hybrid DFT (HSE06) run on magnesia (MgO) in No. 225, boron-on-magnesium substitution (B_Mg), charge 0, spin 1/2, about C3v symmetry, nucleus: Mg with 6 O at 1.96 to 2.13 Å, 4.7 Å from the atom with the most spin, mean of 3 alike (remark: the isotropic part lacks core polarization) finished: isotropic HFCC of magnesium-25 = -3.04 MHz, axial component b of the ²⁵Mg hyperfine tensor (A∥ = A_iso + 2b) = -0.17 MHz
PBEsol on HSE06 geometries run on quartz (silicon dioxide) in No. 154, carbon-on-oxygen substitution neighboring a magnesium-on-silicon substitution (C_O–Mg_Si), charge -1, spin 1/2, about C1 symmetry, nucleus: Mg with 3 O at 1.85 to 2.41 Å and 1 C at 2.06 Å, part of the defect, 2.06 Å from the atom with the most spin (remark: the isotropic part lacks core polarization) finished: isotropic HFCC of magnesium-25 = 7.71 MHz, axial component b of the ²⁵Mg hyperfine tensor (A∥ = A_iso + 2b) = -0.31 MHz